Computed values

Within r2SCAN, for the best-conducting or the mean polarisation, orthorhombic ZnHgLi (space group Pnma) is found to have an energy of the lowest plasmon for the best-conducting or the mean polarisation of 9.49 eV. Within r²SCAN, C14 Mg2Sr (space group P6_3/mmc) is found to have a phonon-limited resistivity at 300 K along the best direction in r2SCAN of 21.73 μΩ cm, a ratio of the highest to the lowest resistivity by direction in r2SCAN of 1.15, a phonon-limited resistivity at 77 K by Ziman's formula in r2SCAN of 3.70 μΩ cm, a rise of the phonon-limited resistivity with temperature at 300 K in r2SCAN of 0.36 % per K, a Drude lifetime of the electrons at 300 K of 16.9 fs and a plasma energy in r2SCAN of 3.57 eV. hexagonal AgCsTe (space group P6_3/mmc) was studied in r2SCAN+rVV10, where its hole mass in the heaviest direction equals 4.39 mₑ, its holes' distance to the next band at their edge equals 0.00 eV, its electrons' least distance to the next band, among the states near their edge equals 0.50 eV and its holes' least distance to the next band, among the states near their edge equals 0.00 eV. Within r2SCAN+rVV10, rhombohedral cesium tantalate (space group R3m) is found to have an energy of formation of -2.73 eV/atom. Within r²SCAN, monoclinic LaLiGeS4 (space group P2_1) is found to have a net moment of 0.00 μB/atom. trigonal RhMgKF6 (space group P312) was studied in rev-vdW-DF2, where its net moment equals 0.00 μB/atom. Within r²SCAN, tetragonal Mo3Ca2N7 (space group P-42_1m) is found to have an energy of formation of -0.75 eV/atom. Cu3Ga3Se4S2 (space group C2) was studied in HSE06, where its volume equals 21.0 Å³/atom. Within anisotropic Eliashberg theory in PBEsol, C15 Laves phase Pd2Ba is found to have a superconducting temperature by anisotropic Eliashberg theory of 0.0 K. hexagonal TaSnSe2 (space group P-6m2) was studied in GGA-PBE, where its net moment equals 0.00 μB/atom. Within r2SCAN+rVV10, GeIr2Se2S (space group P21) is found to have a volume of 17.1 Å³/atom. ScBeAsSe (space group P3m1) was studied in HSE06, on the structure from r2SCAN, of the electrons alone, at long wavelengths, where its birefringence in HSE06 equals 0.121 and its refractive index in HSE06 equals 3.173.